formula, symmetry, case, method, remark, result
FeLaSi2, R-3m, "(11-20)-oriented surface, film thickness 7.8 Å", PBEsol, doubtful, mean nearest-neighbour distance 2.503 angstrom; slab thickness between the outermost nuclei 5.983 angstrom; min. internuclear distance 2.304 angstrom
Al2CdTe4, P-42m, "neutral Al antisite on the Cd site (Al_Cd), 28-atom cell, μi = μi(pure element)", PBEsol, doubtful, defect formation enthalpy ΔHf 0.78 eV